Crystal & Case & Functional & Remark & 0 K thermochemical limit for the reaction [eV] \\
\hline
reaction SiBrI$_3$(g) + e⁻ → SiBrI$_2$⁺(g) + I(g) + 2e⁻ & - & B2GP-PLYP-D3(BJ)//ωB97X-D3(BJ) & not checked against measurements & 10.13 \\
ion-pair process e⁻ + YCl$_3$(C$_2$H$_4$) → [YCl$_3$]⁻ + [C$_2$H$_4$]⁺ + e⁻ (gas phase) & - & CCSD(T)//ωB97X-D3(BJ) & not checked against measurements & 9.73 \\
reaction Mo(C$_6$H$_6$)$_2$(g) + e⁻ → Mo(C$_6$H$_6$)⁺(g) + C$_6$H$_6$(g) + 2e⁻ & - & PBE0-D3(BJ)//ωB97X-D3(BJ) & not checked against measurements & 9.29 \\
gas-phase dissociative ionization e⁻ + InMe(SH) → InMe + SH⁺ + 2 e⁻ & - & r²SCAN-D4//ωB97X-D3(BJ) & not checked against measurements & 12.36 \\
dissociative electron attachment to gas-phase PF$_2$Cl yielding PFCl⁻ + F & - & PBE0-D3(BJ)//ωB97X-D3(BJ) & not checked against measurements & 4.04 \\
gas-phase ion-pair dissociation e⁻ + TiHCl$_2$ → TiHCl⁺ + Cl⁻ + e⁻ & - & ωB97M-V//ωB97X-D3(BJ) & not checked against measurements & 8.81 \\
dissociative electron attachment to gas-phase SiOBr$_2$ yielding SiBr$_2$⁻ + O & - & CCSD(T)//ωB97X-D3(BJ) & not checked against measurements & 4.01 \\
the gas-phase dissociative electron attachment e⁻ + SO2Br2 → SO2Br⁻ + Br & - & B2GP-PLYP-D3(BJ)//ωB97X-D3(BJ) & not checked against measurements & -2.38 \\
gas-phase ion-pair process e⁻ + VO(OH) → VO⁺ + OH⁻ + e⁻ & - & r²SCAN-D4//ωB97X-D3(BJ) & not checked against measurements & 10.24 \\
gas-phase ion-pair process e⁻ + In(OAc)$_2$ → In(OAc)⁺ + OAc⁻ + e⁻ & - & r²SCAN-D4//ωB97X-D3(BJ) & not checked against measurements & 7.76 \\
the gas-phase dissociative ionization e⁻ + MoCp2F2 → MoCp2F⁺ + F + 2 e⁻ & - & r²SCAN-D4//ωB97X-D3(BJ) & not checked against measurements & 10.21 \\
gas-phase ion-pair dissociation e⁻ + C$_2$F$_5$I → CF$_2$ICF$_2$⁺ + F⁻ + e⁻ & parent molecule: pentafluoroiodoethane & ωB97M-V//ωB97X-D3(BJ) & not checked against measurements & 10.39 \\
the gas-phase dissociative electron attachment e⁻ + GeCl2(NMe2) → GeCl2 + NMe2⁻ & - & ωB97M-V//ωB97X-D3(BJ) & not checked against measurements & 0.68 \\
dissociative attachment process e + GeHI$_2$ → I⁻ + GeHI in the gas phase & - & ωB97M-V//ωB97X-D3(BJ) & not checked against measurements & -1.62 \\
gas-phase ion-pair formation e⁻ + MeCp → C5H4⁻ (SMILES [C]1C=CC=C1) + CH3⁺ + e⁻ & parent molecule: methylcyclopentadienyl radical & ωB97M-V//ωB97X-D3(BJ) & not checked against measurements & 12.57 \\
the gas-phase dissociative ionization e⁻ + CH2=C=O → CH2C + O⁺ + 2 e⁻ & parent molecule: ketene & CCSD(T)//ωB97X-D3(BJ) & - & 20.69 \\
gas-phase dissociative electron attachment e⁻ + GaMe2(tBu) → GaMe2 + tBu⁻ & - & B2GP-PLYP-D3(BJ)//ωB97X-D3(BJ) & not checked against measurements & 2.89 \\
the gas-phase dissociative electron attachment e⁻ + ScCl3(SMe2) → ScCl2(SMe2)⁻ + Cl & - & ωB97M-V//ωB97X-D3(BJ) & not checked against measurements; a ground state's spin is unsure & 4.81 \\
the gas-phase ion-pair formation e⁻ + PtOF2 → PtF2⁺ + O⁻ + e⁻ & - & CCSD(T)//ωB97X-D3(BJ) & not checked against measurements & 12.57 \\
gas-phase dissociative electron attachment e⁻ + B(tBu)Cl2 → B(tBu)Cl + Cl⁻ & - & r²SCAN-D4//ωB97X-D3(BJ) & not checked against measurements & 1.51 \\
the gas-phase ion-pair formation e⁻ + Ta(NtBu)F2 → TaF2⁻ + NtBu⁺ (rearranged) + e⁻ & - & PBE0-D3(BJ)//ωB97X-D3(BJ) & not checked against measurements; a ground state's spin is unsure & 10.53 \\
the gas-phase dissociative ionization e⁻ + P(OMe)3 → P(OMe)2⁺ + OCH3 + 2 e⁻ & - & PBE0-D3(BJ)//ωB97X-D3(BJ) & not checked against measurements & 10.28 \\
gas-phase ion-pair formation e⁻ + Si(O)MeF → Si(O)Me⁺ + F⁻ + e⁻ & - & PBE0-D3(BJ)//ωB97X-D3(BJ) & not checked against measurements & 11.24 \\
the gas-phase ion-pair formation e⁻ + ZnCl2 → ZnCl⁺ + Cl⁻ + e⁻ & - & CCSD(T)//ωB97X-D3(BJ) & not checked against measurements & 9.82 \\